Simulation summary

YBiS (P4/nmm) / r2SCAN+rVV10 / Y 4d orbital occupancy per atom 1.8 / Bi 6s orbital occupancy per atom 1.8 / occupied Bi 6s band centre relative to EF -10.73 eV / Bi 6p orbital occupancy per atom 3.4 / occupied Bi 6p band centre relative to EF -2.31 eV / S 3p orbital occupancy per atom 4.7